First-principles data

With r2SCAN, we obtain for an interstitial Ru atom in C (carbon) (Fd3̄m, No. 227) (remark: this charge state isn't settled) a distance from the Ru atom to its nearest neighbour, C (charge 0) of 1.80 Å.